{"compound": "4H-silicon carbide", "system": "point defect Re_Si, 4H structure, defect on Si_h with net charge +1 and 2 unpaired electrons, carrier scattering not included, 1e20 defects per cm³, mean over crystal directions", "method": "r2SCAN + T-matrix and Boltzmann transport", "remark": "this method missed its lab check on dopants that give free carriers; the defect's scattering is probably a little low; leaves out scattering by the defect's spin or reorientation", "lattice thermal conductivity at 300 K (with only the defect's force-constant change) [W/(m K)]": 315}
{"compound": "ZnInGaO4", "space_group": "R3m", "system": "Fe on In's site, ordered model, charge +1, 4 unpaired electrons, no free-carrier scattering, averaged over directions", "method": "r2SCAN + T-matrix and Boltzmann transport", "remark": "this method missed its lab check on dopants that give free carriers; the defect's scattering is probably a little low; leaves out scattering by the defect's spin or reorientation; the change in the bonds probably reaches beyond the atoms calculated; the real, disordered material conducts heat much less well", "lattice thermal conductivity at 300 K (1e17 defects/cm³) [W/(m K)]": 24.0, "lattice thermal conductivity at 300 K (1e18 defects/cm³) [W/(m K)]": 23.9, "lattice thermal conductivity at 300 K (1e19 defects/cm³) [W/(m K)]": 23.4, "lattice thermal conductivity at 300 K (1e20 defects/cm³) [W/(m K)]": 19.9, "lattice thermal conductivity at 300 K (1e21 defects/cm³) [W/(m K)]": 11.6}
{"compound": "alpha-Al2O3", "space_group": "R-3c", "system": "Ta on Al's site, neutral, 2 unpaired electrons, 1e20 defects/cm³, averaged over directions", "method": "r2SCAN + T-matrix and Boltzmann transport", "remark": "this method missed its lab check; leaves out scattering by the defect's spin or reorientation; may not be converged in the phonon mesh", "lattice thermal conductivity at 300 K (with only the defect's mass change) [W/(m K)]": 28.0, "lattice thermal conductivity at 300 K (with only the defect's force-constant change) [W/(m K)]": 29.7}